First-principles data

* Hf2C [P4_2/mnm]: r2SCAN meta-GGA crystal density 12.50 g/cm^3, atomization energy per atom 7.48 eV/atom, total DOS at the Fermi energy 0.505 per eV per atom